the oxidative addition Pt(CH3)2(CO)2(g) + Cl2(g) → Pt(CH3)2Cl2(CO)2(g) was studied in ωB97M-V//ωB97X-D3(BJ) (remark: this method missed its lab check on transition metals' reaction enthalpies), where its enthalpy change of the reaction at 298 K equals -152.7 kJ/mol, its free enthalpy of reaction Δ_rG at 100 °C and 1 bar equals -93.3 kJ/mol, its free enthalpy of reaction Δ_rG at 200 °C and 1 bar equals -77.0 kJ/mol, its free enthalpy of reaction Δ_rG at 300 °C and 1 bar equals -60.9 kJ/mol and its free enthalpy of reaction Δ_rG at 400 °C and 1 bar equals -44.9 kJ/mol. the gas-phase conversion of SiCl(CH3)(NH2)2 to SiCl(NH2)3 via protonolysis by NH3 with release of CH4 was studied in ωB97M-V//ωB97X-D3(BJ), where its enthalpy change of the reaction at 298 K equals -65.5 kJ/mol, its free enthalpy of reaction Δ_rG at 100 °C and 1 bar equals -58.7 kJ/mol, its free enthalpy of reaction Δ_rG at 200 °C and 1 bar equals -56.9 kJ/mol, its free enthalpy of reaction Δ_rG at 300 °C and 1 bar equals -55.1 kJ/mol and its free enthalpy of reaction Δ_rG at 400 °C and 1 bar equals -53.2 kJ/mol.